Calculated properties

* NiCu2Al [R3m]: HSE N(E) within ~0.2 eV of E_F 0.258 states/eV per atom, average band velocity magnitude at E_F 8.642 10⁵ m/s
* Hf3Si2 [P4/mbm, no. 127], (100) surface plane, 14.0 Å slab: r²SCAN N(E) within ~0.2 eV of E_F 0.714 states/eV per atom
* LaFeCoB2 [I-4m2], (100) surface, 5.4 Å film: r2SCAN+rVV10 N(E) within ~0.2 eV of E_F 0.664 states/eV per atom
* MnFe4PtNi2 [Cm], (010) surface, 5.4 Å film: DFT-LDA N(E) within ~0.2 eV of E_F 0.994 states/eV per atom, spin polarization near the Fermi level -40.92 %, maximum spin magnetic moment on a single atom 4.111 Bohr magnetons
* HfRh3Ge2 [P63/mmc], (10-10) surface, 3.7 Å film: r²SCAN N(E) within ~0.2 eV of E_F 0.706 states/eV per atom
* Sr2Ir [Fm-3m, no. 225], (110) surface plane, 7.6 Å slab: v2-sregTM N(E) within ~0.2 eV of E_F 0.873 states/eV per atom
* WMoGe2Si2 [Amm2, no. 38], (010) surface plane, 6.9 Å slab: DFT-LDA (remark: doubtful) N(E) within ~0.2 eV of E_F 0.675 states/eV per atom
* MnP-type iridium monosilicide [Pnma, no. 62]: SOGGA N(E) within ~0.2 eV of E_F 0.445 states/eV per atom
* TaNbNi [Fddd], (100) surface, 6.3 Å film: HSE N(E) within ~0.2 eV of E_F 0.832 states/eV per atom
* Ba2AuCu, (11-20)-oriented film, ≈9-Å-thick layer: SCAN+rVV10 N(E) within ~0.2 eV of E_F 0.639 states/eV per atom
* Rh2CoSe6, (100)-oriented film, film thickness ~9 Å, plane indexed on the ordered lattice: optB88-vdW (remark: doubtful: the average over energy may be far from the value at the Fermi level itself, and can even change the other way) N(E) within ~0.2 eV of E_F 0.660 states/eV per atom
* Ni2AgIn2, (11-20) film, about 9 Å thick, with Co for the outermost Ag: r²SCAN N(E) within ~0.2 eV of E_F 0.586 states/eV per atom, spin polarization near the Fermi level -7.98 %, maximum spin magnetic moment on a single atom 1.939 Bohr magnetons
* LaScPd2 [P4/mmm, no. 123]: WC N(E) within ~0.2 eV of E_F 0.943 states/eV per atom, average band velocity magnitude at E_F 4.150 10⁵ m/s
* AgCuTeO [P4/nmm, no. 129], (100) surface plane, 11.3 Å slab: GGA-PBEsol N(E) within ~0.2 eV of E_F 0.440 states/eV per atom
* Co2PtNi [I4/mmm, no. 139], (100) surface plane, 3.6 Å slab: GGA-PBEsol (remark: doubtful) N(E) within ~0.2 eV of E_F 1.397 states/eV per atom
* Zr2Sn3S3Se7 [Cm, no. 8], 2D sheet, 1-layer-thick film: DFT-LDA N(E) within ~0.2 eV of E_F 0.165 states/eV per atom